| formula | space group | functional | remark | top optical phonon [cm-1] |
|---|---|---|---|---|
| PtTiSr2O6 | I4/m | SevenNet-l3i5+D3(BJ) (machine-learned potential) | without LO-TO splitting | 766 |